DFT results

Compound, Case, Functional, Remark, Segregation energy relative to the same defect in bulk Al3Sc (negative = favourable) [eV]
diffusion of the interstitial C along the coincidence interface of Al3Sc(111) with Ti(0001), "matched at 1:4 surface cells, rotated by 0°, Ti strained by -1.6% and -1.6%", RPBE, the same calculation in r2SCAN missed its lab check; an idealized interface; the defect probably lies lower away from the interface, -1.29
diffusion of the interstitial H along the coincidence interface of Al3Sc(111) with N-terminated wurtzite AlN(000-1), "4:13 surface unit cells, twist angle 13.9°, in-plane strain in AlN of 3.2% and 3.2%", DFT (PBEsol), the same calculation in r2SCAN missed its lab check; an idealized interface, -0.92
diffusion of the pair of substitutional Mg and a vacancy on Al sites along the Σ3 (112)[1-10] symmetric tilt grain boundary in L12 Al3Sc, -, DFT (PBEsol), not checked against measurements, -0.54
diffusion of the pair of substitutional Cu and a vacancy on Al sites along the coincidence interface of Al3Sc(111) with O-terminated α-quartz SiO2(0001), "3:4 surface unit cells, twist angle 30°, in-plane strain in SiO2 of 1.7% and 1.7%", RPBE, the same calculation in r2SCAN missed its lab check; an idealized interface; a lower structure may exist, -2.12